Simulation summary

Q: What does PBEsol on rescaled r2SCAN geometries give for O bound to the Ti vacancy in CTi [Fm-3m, cubic] (O next to 5 Ti and 2 C, host C displaced off the lattice sites) (remark: not checked against measurements; the lone vacancy reconstructs, with host C displaced off the lattice sites)?
A: The binding energy E_b between the vacancy and the O interstitial (zero-point vibrations omitted, positive if binding is favourable) is 3.55 eV and the trapping energy of interstitial oxygen at the vacancy (positive if trapping is favourable, including r2SCAN zero-point energy) is 3.54 eV.

Task: estimate the DFT-r2SCAN result for O bound to the Zr vacancy in Si₂Zr [Cmcm, orthorhombic] (O next to 2 Si) (remark: not checked against measurements).
Answer: binding energy E_b between the vacancy and the O interstitial (zero-point vibrations omitted, positive if binding is favourable) 0.67 eV and ZPE-corrected binding energy of interstitial oxygen to the vacancy (positive for attraction) 0.68 eV